r2SCAN+rVV10 run on 6.2 S-for-O substitutions per nm² on initially bare bixbyite Y2O3(111), 1.94 nm² cell (remark: a rebuilt layer, which a real surface needn't reach; from a provisional projection) finished: mean ICOHP of the intact back bonds to O before the modification (surface Y bonded to 1 S of the added atoms) = -3.73 eV, mean ICOHP of the intact back bonds to O after the modification (surface Y bonded to 1 S of the added atoms) = -3.84 eV
optB88-vdW//rev-vdW-DF2 run on reaction Cu(hfac)(vtms)(g) + 5/2 H2(g) + 4 O2(g) → Cu(s) + vtms(g) + 5 CO2(g) + 6 HF(g), hfac: hexafluoroacetylacetonate, vtms: vinyltrimethylsilane, SiC5H12 (remark: this method missed its lab check, putting depositions too far uphill) finished: electronic reaction energy = -19.19 eV, reaction free energy with each gas at 1 bar (200 °C) = -22.30 eV, reaction free energy with each gas at 1 bar (300 °C) = -22.99 eV, reaction free energy with each gas at 1 bar (400 °C) = -23.69 eV
RPBE//rev-vdW-DF2 run on reaction NiCp2(g) + 25 O3(g) → Ni(s) + 10 CO2(g) + 25 O2(g) + 5 H2O(g) (remark: this method missed its lab check, putting depositions too far uphill) finished: electronic reaction energy = -89.79 eV, reaction free energy with each gas at 1 bar (200 °C) = -98.84 eV, reaction free energy with each gas at 1 bar (300 °C) = -100.84 eV, reaction free energy with each gas at 1 bar (400 °C) = -102.78 eV
r2SCAN+rVV10 run on OH/H-terminated AlN(10-10) (one OH on each surface Al, one H on each surface N), band of the bend of OH bonded to Al and Hf (the lower in wavenumber of 2 such; one mode per cell) at the reacting site after the step O-H* + Hf(NMe2)4 → O-Hf(NMe2)3* + HNMe2, 0.9 nm² cell (remark: not checked against measurements; noisy force constants; the product may have lower forms; less sure, as it couples to atoms that were held) finished: infrared intensity (per cell, field normal to the surface) = 0.5 km/mol
LAK on r2SCAN geometries run on amorphous Ga-Zn oxide (Ga:Zn = 1:2), O atom (bonded to 2 Ga and 1 Zn; 3.69 Å from the defect) at interstitial H (charge -1; as a hydroxyl; nearest metals Ga at 2.3 Å, Ga at 2.5 Å, Ga at 2.5 Å, Zn at 3.0 Å and Zn at 3.5 Å) (remark: such values missed their lab check; a learned potential made the glass; metals trap two of the electrons, and in HSE06 such forms are almost never as stable as charge +1) finished: quadrupole coupling C_Q of ¹⁷O = 5.48 MHz
HSE06 ΔSCF on r2SCAN+rVV10 geometries run on clean m-HfO2(001), N atom (in C4H13N2Si; bonded to 2 C and Si) of reacted SiH(NMe2)3 (split into C4H13N2Si (on Hf and O) and C2H6N (on Hf)), coverage 0.95 per nm² (remark: its lab check passed, but had no case like this; the surface is metastable, as it has a lower form; other products may be lower) finished: core-level N 1s binding energy (from the vacuum level of the adsorbate-free surface, calibrated to one measured line) = 404.06 eV
LDA on r2SCAN+rVV10 geometries run on a free-standing (100) film of 6 cation layers cut from non-polar orthorhombic (Pbcn) Hf0.5Zr0.5O2, indexed on a 4.9 × 5.7 × 5.2 Å cell, Hf and Zr in alternate planes, with 2 H2O taken up on each face per 30 Å² cell (remark: the same calculation in r2SCAN+rVV10 missed its lab check; the bare film is only metastable) finished: energy change from the bare film (per H2O taken up, negative if favorable) = -2.244 eV
HISS run on an N dangling bond (backed by two Si) with added H near the interface of Si3N4 on the polar faces of GaN, 3.3 Å into the amorphous Si3N4 from interface 1, the Ga face, (0001), of GaN against Si3N4 (remark: one site in one model; a lower structure may be missing; a form with H as a separate proton is probably lower; not checked against measurements) finished: binding energy (positive if bound) relative to a free H atom (charge 0 before and after) = 4.86 eV, binding energy (positive if bound) relative to a free H atom (Fermi level at the VBM of GaN) = 4.54 eV
CCSD(T)//ωB97X-D3(BJ) run on gas-phase dissociative ionization e⁻ + CoCl2(NCMe) → CoCl(NCMe) + Cl⁺ + 2 e⁻, NCMe: acetonitrile (remark: not checked against measurements) finished: thermochemical threshold energy at 0 K = 16.41 eV
r2SCAN+rVV10 run on alpha-cristobalite SiO2 (101) surface carrying 4.9 × 10¹⁴ single silanols/cm², band of the O-H stretch of weakly hydrogen-bonded OH bonded to Si (the lower in wavenumber of 2 such; one mode per cell) at the reacting site before the step Al-O-H* + HfCl4 → Al-O-HfCl3* + HCl (earlier: AlMe3 monomer binds at O-H and loses Me as CH4, then H2O replaces the grafted group's Me with OH, releasing CH4 (twice)), 1.6 nm² cell (remark: not checked against measurements) finished: infrared intensity (per cell, field normal to the surface) = 16 km/mol
r2SCAN molecular dynamics run on Si(100)-(2×1) in the aligned arrangement of NH2 and H, one of each per dimer, the NH2 all on the same side of the row, recoil ejection of H from the surface, kick along the outward normal to the H atom, which has 1 H-Si bond to the surface and lies 0.89 Å below the highest atom, 1.18 nm² cell at 0 K, one trajectory after a recoil of 3.684 eV finished: magnetic moment within the H's atomic spheres (at 2.14 fs) = 0.00 μB, magnetic moment within the H's atomic spheres (at 4.89 fs) = 0.00 μB, magnetic moment within the H's atomic spheres (at 8.94 fs) = 0.31 μB, magnetic moment within the H's atomic spheres (at 14.64 fs) = 0.35 μB
HSE06 on r2SCAN geometries run on amorphous In-Ga-Zn-O (In:Ga:Zn = 2:3:1), O atom (bonded to 1 In, 1 Ga and 1 Zn; to 2 In, 1 Ga and 1 Zn without the defect; 3.61 Å from the defect) at interstitial H (charge -1; as a hydroxyl; nearest metals In at 2.6 Å, Ga at 2.8 Å, In at 2.9 Å, Ga at 3.0 Å and In at 3.1 Å) (remark: such values missed their lab check; a learned potential made the glass; metals trap two of the electrons, and in HSE06 such forms are almost never as stable as charge +1; includes a lasting rearrangement of the glass) finished: quadrupole coupling C_Q of ¹⁷O = 4.56 MHz
PBEsol ΔSCF on r2SCAN+rVV10 geometries run on bare (110)-oriented molybdenum surface, C atom (bonded to O and Co) of intact adsorbed Co(CO)3(NO), coverage 0.89 per nm² (remark: its lab check passed, but had no case like this) finished: core-level C 1s binding energy (from the Fermi level, calibrated to one measured line) = 285.88 eV
rev-vdW-DF2 on r2SCAN+rVV10 geometries run on Al2SiO5 in the amorphous state, reaction Al-O + HCl → Al-Cl + H-O of one molecule with one Al-O bond, at one 1.7 Å bond picked for a low transition state and for a low product, with the attacked Al bonded to 4 O, and the leaving O to 2 Al at an angle of 126° to the bond (remark: the same calculation in r2SCAN+rVV10 missed its lab check on reaction energies; a learned potential made the glass; other bonds change too; the search is unsure in glasses with a metal; the molecule falls apart with no barrier; the attacked bond doesn't fully break) finished: reaction energy (from the free gas and the empty glass, negative if favourable) = -0.94 eV
ωB97M-V//r2SCAN+rVV10 run on clean InP(111)A-2×2, reaction H2S(g) → SH* + H* (dissociative adsorption; SH goes to the In atom and H to the P atom) at two bonded surface atoms (bare In and bare P), 1.80 nm² cell (remark: not checked against measurements) finished: adsorption energy before reaction (negative if bound) = -0.43 eV, reaction energy (from the separated reactants to the product) = -1.01 eV
optB86b-vdW on r2SCAN geometries run on Ir (Fm-3m), substitutional Y (Y_Ir) (remark: not checked against measurements) finished: solution energy (against bulk Y) = -0.80 eV
r2SCAN with semicore states run on amorphous ternary oxide containing gallium and zinc in a mole ratio of 2 to 1, O atom (bonded to 2 Ga and 1 Zn at 1.83 to 1.96 Å) (the higher in coupling of 2 such), defect-free, quenched sample 8 (remark: such values missed their lab check; a learned potential made the glass) finished: quadrupole coupling C_Q of ¹⁷O = 5.54 MHz
HSE06 run on monoclinic ZrO2 (P21/c), Mg on Zr's site next to a vacancy of O, charge +1, spin 1/2, on the O site with 3 Zr at a mean 2.09 Å, about C1 symmetry, nucleus: Zr with 7 O at 2.05 to 2.31 Å, 2.31 Å from the atom with the most spin (remark: this charge is never the stable one; the isotropic part is numerically unsure by about 3 MHz; the isotropic part lacks core polarization) finished: isotropic ⁹¹Zr hyperfine coupling a = 8.68 MHz
LAK on r2SCAN geometries run on amorphous In-Ga-Zn-O (In:Ga:Zn = 2:1:2), In atom (bonded to 5 O; 3.91 Å from the defect) at interstitial H (charge -1; as H on metal; nearest metals Zn at 1.7 Å, Zn at 1.7 Å, In at 3.2 Å, In at 3.2 Å and Zn at 3.5 Å) (remark: such values missed their lab check, which had only other elements; a learned potential made the glass; usually not the lowest form at this charge) finished: quadrupole coupling C_Q of ¹¹⁵In = 108 MHz
r2SCAN+rVV10 run on anatase TiO2 co-doped with 1 Sc on Ti and 1 Cl on O sites per 16 formula units, lowest arrangement found, stress-free, space group Pm, the ideal anatase cell's axes a ≤ b (remark: not checked against measurements; includes local shifts around the defects) finished: mean polar displacement of Ti along a = 0.042 Å, mean polar displacement of Ti along b = 0.000 Å, mean polar displacement of Ti along c = 0.006 Å
TASK run on H_i near the interface between amorphous Al2O3 and β-Ga2O3(-201), 0.2 Å into the β-Ga2O3 from interface 1, bonded to 1 O at charge +1, bonded to 3 Al at charge -1 (remark: one site in one model; includes a wider rearrangement of the stack; not converged with the cell's size; the same calculation in HSE06 missed its lab check) finished: transition level above valence band of β-Ga2O3 (+1/-1) = 3.82 eV
r2SCAN run on amorphous In-Ga oxide (In:Ga = 1:5), O atom (bonded to 3 Ga; 3.19 Å from the defect) at an O vacancy with two H 4.0 and 5.8 Å away (charge +2; as one H on metal and a hydroxyl; the missing O was bonded to 3 Ga; the metals nearest to the vacant site are Ga at 2.1 Å, Ga at 2.2 Å, Ga at 2.6 Å, Ga at 2.8 Å and Ga at 3.0 Å) (remark: not checked against measurements; a learned potential made the glass; includes a lasting rearrangement of the glass; without the cell's charged background, about 0.2 eV higher per unit of positive charge; with the core hole its sign may differ) finished: initial-state O 1s binding-energy shift (relative to its element's mean in the defect-free film) = 1.05 eV, initial-state O 1s binding-energy shift (relative to the same atom without the defect) = 0.11 eV
HSE06 run on bixbyite In2O3 (Ia-3), complex formed by a F interstitial and a Ga dopant on an In site (F_i–Ga_In), charge 0, spin 1/2, on the In site with 6 O at a mean 2.18 Å, about C1 symmetry, nucleus: Ga with 6 O at 1.93 to 2.12 Å, part of the defect, 1.95 Å from the atom with the most spin (remark: the isotropic part lacks core polarization) finished: isotropic ⁶⁹Ga hyperfine coupling a = -90.1 MHz, axial ⁶⁹Ga hyperfine coupling b (A∥ = a + 2b) = -1.06 MHz
DD-PBE0 on HSE06 geometries run on alpha-Al2O3 (R-3c), Zn on Al's site next to a vacancy of Al, charge -1, spin 3/2, about C1 symmetry, nucleus: O with 4 Al at 1.86 to 2.07 Å, 2.28 Å from the atom with the most spin (remark: the ground state is unsure) finished: isotropic ¹⁷O hyperfine coupling a = -12.1 MHz, axial ¹⁷O hyperfine coupling b (A∥ = a + 2b) = -7.62 MHz, quadrupole coupling eQVzz/h of ¹⁷O = 3.29 MHz, net spin on the atom (in its Voronoi cell) = 0.129 electrons